crystal, space group, theory, formation enthalpy [eV/atom]
Au2 Hf1 Pd6, "P4₂/mnm, no. 136", r2SCAN meta-GGA, -0.47
Co1 Cu1 O4 Pd1, "Imma, no. 74", r2SCAN+U, -0.88